First-principles data

Au_Ag (site 2 of 5) in monoclinic Ag5CuSn2 in Pm (doped with 5% gold, biaxially strained by +0.8% in the ordered crystal's own (001) plane) was studied in DFT-PBEsol, where its unit-cell parameter a equals 5.074 angstrom, its lattice parameter b equals 4.722 angstrom, its unit cell dimension c equals 5.867 angstrom, its ⟨d_NN⟩ (dopant site, 12-fold coordination) equals 2.920 angstrom and its volume change per atom equals -0.047 %.